Simulation summary

## one Rh adatom at the A step of Cu(111), the step with a square microfacet
transition-state theory on PBEsol with r²SCAN+rVV10's prefactor results
remark: the same calculation in r2SCAN+rVV10 missed its lab check on barriers; the adatom is metastable, as it's lower once it enters or rearranges the surface; the prefactor is assumed, and may be tenfold off; only a scale, as the barrier is under 3 kT
rate per path of descending the step by exchange (250 °C): 2.4e+11 s⁻¹
rate per path of descending the step by exchange (400 °C): 4e+11 s⁻¹

## Rh/Rh(111), single adatom at a B-type step with alternating Rh and W edge atoms
transition-state theory on RPBE with PBEsol's prefactor results
remark: the same calculation in r2SCAN+rVV10 missed its lab check on barriers; the added element's arrangement is assumed; the prefactor is assumed, and may be tenfold off
rate per path of descending the step by exchange (25 °C): 36 s⁻¹
rate per path of descending the step by exchange (100 °C): 5500 s⁻¹
rate per path of descending the step by exchange (250 °C): 1.7e+06 s⁻¹
rate per path of descending the step by exchange (400 °C): 3.9e+07 s⁻¹

## one Ta adatom at the A step of Ru(0001), the step with a square microfacet
transition-state theory on RPBE with PBEsol's prefactor results
remark: the same calculation in r2SCAN+rVV10 missed its lab check on barriers; the prefactor is assumed, and may be tenfold off
rate per path of descending the step by exchange (25 °C): 1.5e+07 s⁻¹
rate per path of descending the step by exchange (100 °C): 1.6e+08 s⁻¹
rate per path of descending the step by exchange (250 °C): 2.5e+09 s⁻¹
rate per path of descending the step by exchange (400 °C): 1.1e+10 s⁻¹